Relaxed structures from a DFT study of the reaction Sn-O + HBr → Sn-Br + H-O of one molecule with one Sn-O bond in amorphous SnO2

They can include metastable forms, forms that only their symmetry keeps from distorting, and reference structures, such as a clean host or a free molecule. Many lattices were held, and may come from another functional. Learned potentials proposed many of the starting structures, and made any amorphous part.

A cell of the film after the reaction (1 Br, 1 H, 70 O and 35 Sn atoms), relaxed in r2SCAN+rVV10:
107
Lattice="11.0548 -0.0293 0.2936 -0.033 10.9348 0.0089 0.2999 0.0115 10.9934" pbc="T T T"
O 2.597 1.452 0.23
O 4.901 3.108 0.322
Sn 11.018 5.665 0.386
O 1.965 9.167 0.412
O 10.322 10.659 0.366
Sn 2.786 3.523 0.588
O 7.909 2.944 0.872
Sn 2.867 7.291 0.855
O 0.8 4.013 0.959
O 5.902 6.267 0.957
Sn 11.007 8.907 0.996
Sn 3.48 10.622 0.991
Sn 6.266 1.735 1.277
Sn 9.524 1.771 1.445
O 3.542 5.268 1.386
O 9.265 5.858 1.436
O 0.688 7.106 1.403
Sn 7.661 7.122 1.528
O 4.27 8.821 1.574
O 9.067 8.638 1.774
O 7.956 0.58 1.984
O 0.172 1.418 2.074
O 4.912 0.596 2.305
Sn 5.361 4.885 2.356
O 2.587 2.992 2.558
O 0.359 9.233 2.738
O 5.697 2.985 2.806
O 6.665 8.419 2.79
O 2.52 0.277 2.898
O 9.677 3.326 2.918
O 7.268 5.479 2.914
O 2.688 7.38 2.891
Sn 0.632 3.357 3.016
Sn 8.144 9.816 3.107
O 0.071 5.47 3.21
Sn 4.592 8.062 3.439
Sn 9.134 5.238 3.481
Sn 0.775 7.336 3.504
Sn 0.624 0.096 3.6
Sn 3.918 1.751 3.576
O 4.948 6.117 3.877
O 9.003 7.191 4.336
O 9.619 10.635 4.35
O 4.041 9.649 4.465
O 0.55 1.93 4.622
O 7.085 10.477 4.634
O 4.001 3.401 4.704
O 4.793 1.063 5.32
O 8.174 2.075 5.332
Br 1.615 4.622 5.276
O 0.772 8.016 5.345
O 3.379 7.322 5.351
O 9.356 4.665 5.465
O 1.343 10.639 5.539
O 6.047 8.046 5.677
Sn 5.508 10.148 5.809
O 6.841 5.518 5.933
Sn 2.467 8.988 5.909
Sn 8.524 0.243 6.013
Sn 4.893 6.264 6.033
Sn 8.002 7.27 6.081
Sn 7.788 3.7 6.294
Sn 4.405 2.685 6.483
Sn 0.848 1.378 6.58
O 8.375 9.169 6.752
O 3.926 4.655 6.988
O 3.949 9.908 7.047
O 6.732 0.343 7.09
O 2.742 1.809 7.148
Sn 10.639 4.869 7.164
O 6.13 3.331 7.295
O 9.841 6.728 7.342
O 9.976 0.777 7.362
O 0.481 3.17 7.577
O 8.991 3.861 7.887
O 1.158 5.899 7.873
O 4.198 7.006 7.862
O 1.961 8.66 7.928
O 7.243 7.066 8.109
Sn 0.245 7.691 8.163
H 0.281 3.067 8.529
O 1.061 0.614 8.555
Sn 2.996 5.412 8.623
O 4.784 1.788 8.657
Sn 3.98 8.827 8.746
O 10.105 9.214 8.723
Sn 8.064 8.786 8.793
O 6.014 9.346 8.796
Sn 6.355 0.398 9.094
Sn 2.837 1.35 9.195
Sn 10.219 0.195 9.432
Sn 5.783 3.461 9.379
O 7.332 2.185 9.461
O 2.732 3.481 9.531
O 4.79 5.149 9.543
O 8.216 10.655 9.538
O 3.672 10.511 9.748
Sn 8.825 3.574 9.933
O 7.261 4.812 9.854
O 10.409 4.766 9.873
Sn 6.204 6.576 9.89
O 4.486 7.662 10.308
O 10.132 2.035 10.362
O 2.222 6.118 10.368
O 10.963 7.529 10.449
O 7.739 7.778 10.566
O 5.848 0.352 11.004

A cell of the film after the reaction (1 Br, 1 H, 70 O and 35 Sn atoms), relaxed in r2SCAN+rVV10:
107
Lattice="11.0548 -0.0293 0.2936 -0.033 10.9348 0.0089 0.2999 0.0115 10.9934" pbc="T T T"
Sn -0.014 5.74 0.058
O 2.6 1.484 0.239
O 4.915 3.155 0.391
O 10.281 10.659 0.385
O 1.965 9.2 0.451
Sn 2.787 3.563 0.582
O 7.909 2.949 0.901
O 0.783 4.018 0.903
Sn 2.857 7.322 0.903
O 5.891 6.295 0.971
Sn 11.011 8.924 1.024
Sn 3.483 10.649 1.003
Sn 6.265 1.769 1.334
Sn 9.537 1.728 1.436
O 3.535 5.298 1.428
O 9.238 5.854 1.351
O 0.661 7.131 1.424
Sn 7.64 7.158 1.535
O 4.257 8.833 1.624
O 9.075 8.625 1.834
O 7.943 0.595 2.012
O 0.192 1.404 2.06
O 4.907 0.624 2.334
Sn 5.349 4.906 2.366
O 2.596 3.009 2.535
O 6.666 8.434 2.835
O 0.357 9.235 2.784
O 2.517 0.292 2.918
O 5.71 3.023 2.878
O 9.687 3.29 2.888
O 7.263 5.535 2.922
O 2.643 7.4 2.943
Sn 0.663 3.371 2.977
O 0.069 5.441 3.111
Sn 8.127 9.846 3.117
Sn 9.137 5.216 3.361
Sn 4.546 8.081 3.494
Sn 0.617 0.121 3.618
Sn 3.893 1.745 3.61
Sn 0.72 7.32 3.582
O 4.948 6.127 3.913
O 9.134 7.052 4.422
O 9.616 10.653 4.358
O 4.068 9.726 4.483
O 0.513 1.997 4.595
O 3.851 3.386 4.723
O 7.103 10.493 4.668
H 9.584 3.416 5.044
O 4.864 1.127 5.342
O 9.363 4.353 5.29
Br 1.489 4.8 5.327
O 8.221 2.08 5.401
O 3.437 7.43 5.374
O 0.78 8.102 5.406
O 1.357 10.739 5.551
O 6.104 8.048 5.711
Sn 5.529 10.191 5.838
O 6.905 5.514 5.946
Sn 2.483 9.089 5.924
Sn 8.551 0.222 6.047
Sn 4.924 6.313 6.052
Sn 8.061 7.258 6.127
Sn 7.714 3.684 6.364
Sn 4.352 2.731 6.493
Sn 0.829 1.49 6.601
O 8.429 9.15 6.762
O 3.931 4.721 6.971
O 6.772 0.335 7.131
O 3.984 9.952 7.08
O 2.769 1.78 7.171
O 6.062 3.354 7.338
O 9.982 0.761 7.372
O 9.897 6.635 7.353
Sn 10.741 4.773 7.615
O 0.479 3.078 7.682
O 8.924 3.876 7.907
O 4.263 7.04 7.892
O 2.001 8.699 7.928
O 1.241 5.978 7.983
O 7.297 7.075 8.141
Sn 0.268 7.755 8.101
O 1.095 0.54 8.556
O 4.793 1.781 8.726
Sn 3.059 5.456 8.657
O 10.109 9.236 8.731
Sn 8.08 8.818 8.819
Sn 3.993 8.855 8.776
O 6.033 9.355 8.832
Sn 6.36 0.41 9.134
Sn 2.814 1.369 9.208
Sn 10.249 0.237 9.427
Sn 5.772 3.458 9.438
O 7.333 2.2 9.468
O 2.831 3.517 9.527
O 4.829 5.175 9.566
O 8.237 10.683 9.558
O 10.361 4.852 9.81
O 3.688 10.53 9.788
O 7.267 4.815 9.902
Sn 6.221 6.601 9.908
Sn 8.823 3.56 9.963
O 4.482 7.681 10.338
O 10.12 2.043 10.406
O 2.266 6.112 10.427
O 11.021 7.57 10.422
O 7.738 7.82 10.591
O 5.869 0.378 11.051

A cell of the film after the reaction (1 Br, 1 H, 70 O and 35 Sn atoms), relaxed in r2SCAN+rVV10:
107
Lattice="11.0548 -0.0293 0.2936 -0.033 10.9348 0.0089 0.2999 0.0115 10.9934" pbc="T T T"
O 2.547 1.44 0.212
Sn 10.994 5.649 0.361
O 1.918 9.083 0.422
O 10.286 10.587 0.431
Sn 2.765 3.528 0.535
O 0.718 4.008 0.917
Sn 2.846 7.254 0.852
Sn 3.439 10.589 0.943
O 7.763 2.98 1.014
O 5.901 6.268 0.994
Sn 10.982 8.844 1.065
Sn 6.078 1.756 1.164
O 3.517 5.288 1.343
Sn 9.376 1.748 1.533
O 9.301 5.776 1.52
O 0.624 7.004 1.504
Sn 7.676 7.096 1.601
O 4.232 8.805 1.578
O 9.05 8.602 1.859
O 7.826 0.557 1.986
O 4.85 0.587 2.307
O 11.105 1.358 2.365
O 2.467 2.952 2.442
O 5.08 3.05 2.446
Sn 5.315 4.983 2.412
O 2.439 0.206 2.82
O 6.623 8.432 2.83
O 0.366 9.177 2.794
Sn 0.602 3.315 2.95
O 2.68 7.352 2.898
O 7.291 5.574 2.98
O 9.616 3.298 3.09
Sn 8.074 9.829 3.114
Sn 3.714 1.687 3.542
Sn 4.535 8.119 3.464
Sn 0.586 0.08 3.597
Sn 9.176 5.248 3.627
O 0.225 5.297 3.589
Sn 0.801 7.286 3.584
O 4.935 6.166 3.938
Br 6.784 2.983 4.273
O 9.607 10.623 4.339
O 9.078 7.187 4.406
O 0.659 1.975 4.525
O 4.033 9.738 4.466
O 3.398 3.243 4.722
O 7.143 10.546 4.703
H 9.192 2.255 4.792
O 4.751 1.105 5.289
O 3.376 7.43 5.33
O 0.763 8.017 5.417
O 1.279 10.703 5.547
O 9.013 2.058 5.734
O 9.327 4.798 5.68
O 6.072 8.123 5.721
Sn 5.51 10.229 5.815
Sn 2.439 9.081 5.935
Sn 8.645 0.076 6.122
O 6.802 5.596 6.094
Sn 4.882 6.372 6.073
Sn 8.026 7.231 6.161
Sn 4.272 2.738 6.395
Sn 7.777 3.717 6.362
Sn 0.793 1.53 6.574
O 8.44 9.099 6.833
O 3.833 4.72 6.852
O 0.694 3.439 6.984
O 6.833 0.414 7.074
O 3.964 9.939 7.059
O 2.734 1.733 7.157
O 6.048 3.319 7.262
O 10.048 0.636 7.475
O 9.769 6.729 7.509
Sn 10.501 4.831 7.566
O 1.155 5.962 7.785
O 4.076 7.049 7.842
O 1.93 8.767 7.946
O 8.891 3.655 8.014
O 7.195 7.102 8.2
Sn 0.256 7.74 8.167
O 1.005 0.784 8.622
O 4.778 1.712 8.613
Sn 2.946 5.398 8.563
Sn 3.979 8.839 8.753
O 10.092 9.204 8.845
O 6.009 9.375 8.769
Sn 8.069 8.777 8.9
Sn 6.35 0.404 9.08
Sn 2.829 1.353 9.182
Sn 5.724 3.464 9.268
O 4.783 5.189 9.418
Sn 10.242 0.199 9.519
O 2.729 3.501 9.478
O 7.243 2.17 9.601
O 8.206 10.671 9.568
O 10.316 4.787 9.807
O 3.575 10.473 9.771
O 7.214 4.792 9.878
Sn 6.191 6.563 9.941
Sn 8.739 3.534 10.055
O 2.188 6.1 10.342
O 4.487 7.662 10.313
O 10.001 2.013 10.521
O 10.96 7.497 10.48
O 7.743 7.758 10.651
O 5.778 0.26 10.988
O 5.067 3.044 11.084

A cell of the film after the reaction (1 Br, 1 H, 70 O and 35 Sn atoms), relaxed in r2SCAN+rVV10:
107
Lattice="11.0548 -0.0293 0.2936 -0.033 10.9348 0.0089 0.2999 0.0115 10.9934" pbc="T T T"
O 2.586 1.436 0.243
O 4.93 3.092 0.409
Sn 11.033 5.638 0.431
O 1.944 9.173 0.41
O 10.315 10.651 0.375
Sn 2.803 3.498 0.618
O 7.947 2.854 0.916
O 5.908 6.258 0.915
Sn 2.878 7.309 0.857
O 0.795 4 0.986
Sn 3.486 10.644 0.989
Sn 11.008 8.917 1.06
Sn 6.33 1.664 1.405
O 3.524 5.273 1.39
O 9.211 5.762 1.367
O 0.708 7.09 1.432
Sn 9.52 1.573 1.451
Sn 7.655 7.14 1.461
O 4.276 8.848 1.516
O 9.072 8.603 1.729
O 7.98 0.446 2.103
O 0.186 1.382 2.094
Sn 5.347 4.891 2.33
O 4.892 0.598 2.354
O 2.577 3.002 2.581
O 6.635 8.451 2.695
O 0.32 9.218 2.784
O 2.521 0.27 2.916
O 5.729 3.011 2.871
O 7.224 5.6 2.947
O 2.717 7.467 2.893
O 9.662 3.239 2.974
Sn 0.61 3.309 3.036
Sn 8.278 9.563 3.332
Sn 9.06 5.109 3.376
Sn 4.684 8.129 3.364
O 11.002 5.482 3.495
Sn 0.83 7.299 3.512
Sn 3.893 1.767 3.611
Sn 0.639 0.082 3.65
O 4.84 6.158 3.824
O 8.78 7.673 4.263
O 9.652 10.686 4.435
O 3.98 9.581 4.494
O 0.618 1.914 4.625
O 7.088 10.496 4.645
O 3.96 3.402 4.756
O 4.796 1.068 5.322
Br 1.448 4.656 5.286
O 0.635 8.046 5.328
O 8.232 2.201 5.409
O 8.999 5.145 5.412
O 3.082 7.205 5.468
O 5.885 8.064 5.577
O 1.345 10.637 5.588
Sn 5.494 10.166 5.799
O 6.567 5.534 5.919
Sn 7.777 7.252 5.943
Sn 2.438 8.993 5.935
Sn 8.493 0.319 6.03
Sn 4.675 6.214 5.967
Sn 7.735 3.847 6.298
H 10.699 7.158 6.448
Sn 4.416 2.678 6.529
Sn 0.842 1.424 6.623
O 8.31 9.133 6.713
O 3.827 4.614 7.012
O 6.712 0.349 7.114
O 3.966 9.884 7.053
O 2.785 1.747 7.175
O 10.174 6.763 7.256
O 9.968 0.733 7.373
O 6.13 3.339 7.35
Sn 10.794 4.729 7.619
O 0.47 3.012 7.713
O 8.948 3.959 7.883
O 4.308 6.969 7.882
O 1.291 5.937 7.969
O 7.409 6.972 8.036
O 2.04 8.666 7.986
Sn 0.386 7.715 8.371
O 1.108 0.481 8.559
O 4.81 1.758 8.721
Sn 3.084 5.39 8.704
Sn 8.128 8.755 8.713
O 10.166 9.184 8.705
Sn 4.044 8.812 8.751
O 6.068 9.287 8.791
Sn 6.387 0.352 9.136
Sn 2.827 1.334 9.202
Sn 10.248 0.201 9.411
O 7.395 2.14 9.447
Sn 5.829 3.391 9.46
O 8.255 10.602 9.527
O 2.794 3.477 9.582
O 4.861 5.1 9.574
O 10.393 4.851 9.809
Sn 6.248 6.54 9.826
O 3.73 10.498 9.77
Sn 8.87 3.506 9.949
O 7.31 4.758 9.921
O 4.498 7.609 10.295
O 10.151 2.001 10.413
O 2.219 6.139 10.397
O 7.771 7.736 10.488
O 10.914 7.514 10.553
O 5.891 0.357 11.051

A cell of the film with the gas or its products, at a minimum along the reaction's path (1 Br, 1 H, 70 O and 35 Sn atoms), relaxed in r2SCAN+rVV10:
107
Lattice="10.684 0.0784 0.0912 0.0793 10.8844 -0.5332 0.0901 -0.5462 10.9422" pbc="T T T"
O 9.566 10.209 -0.326
O 1.17 5.496 -0.244
O 0.104 1.75 0.055
O 8.005 8.51 0.164
Sn 3.496 9.896 0.156
O 9.512 4.024 0.441
Sn 7.248 6.735 0.382
Sn 4.794 5.171 0.531
O 1.547 10.477 0.456
O 2.056 3.089 0.861
O 3.978 0.891 1.141
O 6.822 0.1 1.324
O 4.666 3.353 1.349
Sn 10.615 7.015 1.324
Sn 8.614 9.976 1.467
O 3.251 5.805 1.63
O 8.761 6.194 1.57
O 7.676 2.833 1.681
O 1.632 8.038 1.752
O 4.238 9.054 1.811
Sn 1.03 1.48 1.86
Sn 5.866 1.862 2.022
O 6.091 5.98 1.967
O 9.927 8.688 2.356
O 0.268 5.431 2.477
O 7.068 8.458 2.496
Sn 9.217 4.176 2.573
Sn 2.014 4.426 2.647
O 10.131 0.478 2.819
Sn 3.276 7.499 2.808
O 0.335 3.03 2.918
Sn 0.89 9.651 2.947
Sn 5.875 9.827 3.261
O 2.012 0.499 3.39
O 4.998 0.739 3.554
O 3.159 3.161 3.593
O 5.978 3.287 3.561
Sn 6.818 6.815 3.632
O 7.754 -0.023 3.699
H 5.025 3.526 3.669
O 8.358 5.494 3.989
O 2.446 5.975 3.991
O 4.867 8.094 4.084
O 2.372 8.823 4.097
O 8.536 2.92 4.158
Sn 3.283 1.514 4.644
Sn 9.153 1.044 4.679
O 10.571 10.346 4.683
Br 5.256 5.527 5.21
O 7.711 7.66 5.22
O 6.31 10.053 5.227
O 0.171 7.454 5.347
Sn 6.872 3.45 5.413
O 10.754 4.825 5.541
O 4.806 2.389 5.718
Sn 3.634 8.858 5.742
Sn 9.203 6.239 5.762
Sn 1.669 6.049 5.865
O 3.807 -0.011 6.017
O 1.84 1.741 6.11
O 7.402 1.644 6.2
O 9.919 2.002 6.307
O 2.514 4.228 6.435
Sn 10.681 9.313 6.499
O 8.12 4.687 6.564
O 3.034 7.21 6.607
O 8.874 10.246 6.636
O 1.993 9.709 6.676
Sn 5.555 0.865 6.784
Sn 0.643 3.337 6.848
Sn 7.197 8.925 6.766
O 5.105 8.666 7.144
O 9.022 7.556 7.285
O 5.728 3.841 7.486
O 0.729 5.764 7.724
Sn 2.267 0.726 7.804
Sn 3.806 3.749 7.935
Sn 8.935 1.336 7.958
O 6.363 6.564 7.967
O 6.508 -0.016 8.225
O 4.149 1.58 8.211
O 0.211 0.407 8.299
Sn 7.232 4.834 8.4
O 0.248 8.701 8.387
O 1.969 2.773 8.62
O 10.192 3.179 8.607
O 7.744 2.86 8.68
O 3.544 5.679 8.671
Sn 4.782 7.381 8.791
O 7.584 8.867 8.767
Sn 1.715 6.359 9.312
Sn 9.226 7.851 9.333
O 8.507 5.909 9.58
Sn 0.572 10.311 9.596
O 2.948 7.928 9.738
O 2.552 0.192 9.772
O 5.153 9.206 9.838
O 8.488 0.743 9.883
O 4.05 3.573 9.962
Sn 6.724 -0.447 10.202
Sn 0.634 3.096 10.233
O 0.153 7.185 10.359
O 5.993 1.405 10.629
Sn 3.873 1.705 10.627
O 6.755 4.284 10.558
O 5.375 6.458 10.634
Sn 7.897 2.55 10.658

A cell of the film after the reaction (1 Br, 1 H, 70 O and 35 Sn atoms), relaxed in r2SCAN+rVV10:
107
Lattice="10.684 0.0784 0.0912 0.0793 10.8844 -0.5332 0.0901 -0.5462 10.9422" pbc="T T T"
O 9.53 10.196 -0.353
O 1.178 5.502 -0.252
O 0.141 1.744 0.03
Sn 3.504 9.914 0.146
O 8.015 8.477 0.181
O 9.515 3.982 0.435
Sn 7.293 6.696 0.377
O 1.564 10.473 0.407
Sn 4.832 5.174 0.503
O 1.96 3.139 0.977
O 3.957 0.928 1.131
O 4.607 3.375 1.35
Sn 10.667 6.92 1.334
O 6.841 0.102 1.359
O 8.812 6.122 1.546
Sn 8.634 9.907 1.499
O 3.317 5.874 1.589
O 7.647 2.856 1.679
O 1.644 7.996 1.766
O 4.266 9.075 1.78
Sn 1.034 1.462 1.856
Sn 5.843 1.883 2.018
O 6.125 6.013 1.971
O 0.315 5.22 2.43
O 9.929 8.564 2.39
O 7.123 8.513 2.532
Sn 9.154 4.151 2.594
Sn 2.177 4.493 2.584
O 10.195 0.278 2.702
Sn 3.341 7.56 2.791
Sn 0.872 9.581 2.965
O 10.631 2.748 3.167
Sn 5.986 9.906 3.315
O 2 0.477 3.387
O 4.986 0.74 3.549
O 3.043 3.137 3.642
O 5.887 3.294 3.56
Sn 6.822 6.853 3.648
O 7.855 0.057 3.715
H 4.934 3.518 3.662
O 2.464 6.024 3.95
O 8.406 5.584 3.963
O 4.919 8.144 4.076
O 2.41 8.839 4.093
O 8.349 2.985 4.198
Sn 9.379 1.245 4.443
Sn 3.271 1.473 4.651
O 10.606 10.411 4.669
Br 5.233 5.553 5.192
O 7.693 7.682 5.247
O 0.163 7.488 5.339
O 6.327 10.091 5.273
Sn 6.762 3.43 5.462
O 10.747 4.848 5.525
O 4.778 2.376 5.733
Sn 3.647 8.856 5.75
Sn 1.655 6.068 5.833
Sn 9.189 6.253 5.767
O 3.81 -0.006 6.059
O 1.841 1.748 6.116
O 9.909 2.049 6.24
O 7.341 1.696 6.346
O 2.505 4.245 6.42
O 8.086 4.702 6.541
Sn 10.685 9.361 6.489
O 3.032 7.2 6.582
O 2.003 9.703 6.678
O 8.866 10.224 6.681
Sn 5.547 0.872 6.85
Sn 0.638 3.356 6.831
Sn 7.197 8.926 6.801
O 5.102 8.652 7.15
O 9.018 7.535 7.304
O 5.699 3.864 7.494
O 0.732 5.763 7.715
Sn 2.257 0.726 7.799
Sn 8.89 1.354 7.876
Sn 3.778 3.785 7.938
O 6.36 6.563 7.957
O 4.151 1.603 8.248
O 6.468 -0.06 8.282
O 0.204 0.398 8.262
Sn 7.242 4.844 8.382
O 0.27 8.682 8.378
O 1.964 2.788 8.619
O 10.188 3.17 8.578
O 7.745 2.888 8.691
O 3.542 5.696 8.682
Sn 4.803 7.39 8.812
O 7.572 8.821 8.8
Sn 1.709 6.393 9.297
Sn 9.242 7.838 9.34
O 8.529 5.887 9.576
Sn 0.548 10.302 9.581
O 2.965 7.937 9.731
Sn 6.857 10.416 9.71
O 2.561 0.213 9.756
O 8.501 0.748 9.838
O 5.166 9.224 9.848
O 4.016 3.581 9.973
Sn 0.618 3.102 10.22
O 0.159 7.18 10.388
Sn 3.919 1.681 10.554
Sn 7.921 2.533 10.646
O 6.767 4.266 10.57
O 5.418 6.452 10.62
O 6.013 1.401 10.655

A cell of the film after the gas was taken out (70 O and 35 Sn atoms), relaxed in r2SCAN+rVV10:
105
Lattice="10.684 0.0784 0.0912 0.0793 10.8844 -0.5332 0.0901 -0.5462 10.9422" pbc="T T T"
O 5.363 7.116 -0.241
O 0.344 1.665 -0.02
O 8.228 8.498 0.239
Sn 3.462 9.861 0.288
O 1.519 10.317 0.324
O 9.471 3.841 0.356
Sn 4.813 5.203 0.475
Sn 7.275 6.872 0.59
O 1.881 3.271 0.892
O 7.086 10.81 0.896
O 3.438 1.041 1.051
Sn 0.151 6.858 1.156
O 3.246 5.995 1.394
O 8.95 6.147 1.438
Sn 8.946 10 1.357
O 1.8 8.056 1.746
Sn 1.356 1.439 1.813
O 7.472 3.3 1.752
O 4.457 3.694 1.904
O 4.4 9.154 1.941
O 6.113 5.889 1.965
O 10.061 8.563 2.327
Sn 9.272 4.359 2.404
O 0.48 5.248 2.356
Sn 2.391 4.435 2.468
O 6.987 8.233 2.566
O 10.424 0.328 2.693
Sn 3.435 7.474 2.805
Sn 6.228 10.079 2.883
Sn 5.957 2.905 2.986
Sn 0.95 9.528 3.035
O 10.193 2.747 3.129
O 8.192 10.711 3.169
O 2.234 0.16 3.302
O 5.105 1.024 3.336
O 2.279 2.692 3.42
Sn 6.595 6.588 3.798
O 8.451 5.509 3.934
O 2.655 5.81 3.932
O 2.444 8.63 4.142
O 7.588 2.557 4.215
Sn 9.34 1.306 4.329
O 5.879 4.593 4.316
O 4.823 7.536 4.266
Sn 3.303 1.379 4.54
O 10.65 10.397 4.681
O 6.218 10.006 4.99
O 0.173 7.411 5.27
O 7.509 7.441 5.357
O 4.859 2.321 5.544
O 10.764 4.791 5.454
Sn 1.7 5.978 5.749
Sn 9.212 6.225 5.72
Sn 3.662 8.701 5.748
Sn 6.708 3.5 5.819
O 3.751 -0.058 6.024
O 1.804 1.705 5.989
O 9.782 2.102 6.128
O 2.552 4.165 6.394
Sn 10.641 9.304 6.445
O 7.271 1.706 6.622
O 8.115 4.747 6.634
O 1.979 9.603 6.571
Sn 5.551 0.706 6.726
O 2.993 7.089 6.683
O 8.811 10.192 6.674
Sn 0.643 3.311 6.75
Sn 7.175 8.852 6.819
O 5.068 8.638 7.159
O 9.04 7.565 7.257
O 5.634 4.046 7.471
Sn 2.242 0.64 7.608
O 0.739 5.66 7.637
Sn 8.898 1.372 7.902
O 6.315 6.593 7.934
Sn 3.736 3.769 8.008
O 4.188 1.606 8.105
O 0.186 0.329 8.166
O 6.365 -0.201 8.27
O 0.344 8.598 8.302
O 10.22 3.044 8.494
Sn 7.254 4.945 8.502
O 1.998 2.717 8.609
O 7.758 3.002 8.746
O 3.583 5.616 8.849
Sn 4.816 7.426 8.883
O 7.526 8.757 8.858
Sn 1.709 6.418 9.174
Sn 9.278 7.85 9.32
O 2.625 0.04 9.493
Sn 0.703 10.239 9.481
O 8.512 5.974 9.656
O 3.003 7.917 9.74
Sn 6.878 10.39 9.791
O 8.401 0.809 9.858
O 5.109 9.323 9.949
O 4.106 3.395 10.066
Sn 0.621 3.048 10.194
Sn 3.979 1.419 10.288
O 0.256 7.267 10.346
O 9.673 9.726 10.394
O 1.167 4.967 10.533
O 6.718 4.365 10.56
O 5.949 1.348 10.7
Sn 7.745 2.556 10.686

A cell of the film with the gas or its products, at a minimum along the reaction's path (1 Br, 1 H, 70 O and 35 Sn atoms), relaxed in r2SCAN+rVV10:
107
Lattice="10.6012 -0.0528 0.2385 -0.0532 11.1189 -0.2633 0.2412 -0.2624 10.9249" pbc="T T T"
O 10.396 8.546 0.082
O 6.06 4.061 0.302
Sn 0.74 6.949 0.43
O 4.981 7.177 0.389
O 7.934 7.719 0.426
O 2.647 2.503 0.73
Sn 4.088 3.996 0.767
O 2.22 9.491 0.802
Br 8.216 10.167 0.796
O 5.975 0.641 1.002
H 8.634 0.44 1.137
Sn 9.684 4.137 1.106
Sn 6.757 2.462 1.524
O 4.686 9.465 1.498
O 0.388 0.343 1.626
O 9.664 6.075 1.731
O 6.666 5.977 1.881
O 3.651 5.493 2.008
O 0.677 3.78 2.077
O 4.952 2.988 2.203
O 8.411 3.186 2.248
O 1.501 6.994 2.295
Sn 1.511 1.926 2.404
Sn 5.054 7.173 2.427
Sn 8.184 7.172 2.54
Sn 6.356 10.516 2.521
Sn 3.104 9.877 2.725
O 6.66 8.48 2.909
O 3.129 0.77 3.049
Sn 1.98 5.102 3.122
O 9.604 8.481 3.175
O 2.714 3.247 3.443
O 1.258 9.644 3.442
Sn 10.042 10.563 3.365
O 6.346 1.49 3.517
O 3.533 8.049 3.507
O 8.234 -0.001 3.559
O 4.922 10.333 3.92
O 0.43 1.247 4.008
Sn 4.384 2.235 3.95
O 0.295 5.673 4.026
Sn 0.542 7.779 4.048
O 8.004 6.065 4.249
O 5.21 6.478 4.3
O 5.835 3.642 4.803
O 2.808 5.454 4.987
O 9.007 3.267 5.115
Sn 7.348 2.3 5.275
Sn 6.412 5.437 5.445
O 10.104 10.315 5.402
Sn 9.389 5.251 5.525
Sn 3.726 7.26 5.506
O 1.881 8.057 5.61
O 4.711 1.377 5.714
O 2.022 2.56 5.793
Sn 5.536 10.495 5.785
Sn 1.002 0.88 5.922
O 7.355 0.44 5.969
O 10.023 7.315 5.952
O 2.357 10.748 6.207
O 7.098 9.157 6.414
O 4.493 8.888 6.498
Sn 2.054 4.343 6.587
O 7.836 5.289 6.781
O 5.24 6.426 6.801
Sn 8.697 10.437 6.815
O 10.721 4.907 6.955
O 6.625 2.843 7.253
O 3.954 4.132 7.333
Sn 0.76 7.793 7.297
Sn 4.742 2.262 7.541
O 2.402 6.256 7.514
O 10.244 0.801 7.616
Sn 6.184 8.006 7.814
O 5.111 0.086 7.857
O 9.629 8.971 7.887
Sn 3.002 10.665 8.09
O 3.033 1.655 8.251
O 1.236 3.577 8.366
O 9.025 3.07 8.479
O 7.869 0.356 8.617
O 1.799 9.069 8.6
Sn 3.921 5.682 8.777
Sn 10.181 4.685 8.922
O 7.565 6.95 8.867
O 4.571 7.593 8.903
O 10.339 6.709 8.978
Sn 7.119 3.32 9.236
O 5.884 5.041 9.177
Sn 9.519 1.275 9.449
O 6.801 9.274 9.351
O 5.501 2.004 9.511
Sn 8.946 8.24 9.615
O 4.232 10.223 9.732
Sn 6.16 0.051 9.808
Sn 2.044 2.486 9.829
O 1.925 0.423 9.873
O 9.953 10.589 9.86
O 3.389 4.127 10
O 8.553 4.695 10.342
O 2.717 6.822 10.373
O 0.64 4.887 10.509
O 7.942 1.894 10.619
Sn 1.004 10.089 10.575
Sn 6.941 5.977 10.704
Sn 4.014 8.431 10.653
O 10.684 2.31 10.786
